cubic Ni2SiO4 (Fd-3m), Ti substitutional on Si (TiSi), 1 in 4
functional: DFT-HSE06
substitution energy: -0.92 eV

tetragonal Rb2PdAgF6 (I4/mmm), Ca substitutional on Rb (CaRb), 1 in 6
functional: DFT-PBEsol
substitution energy: -1.62 eV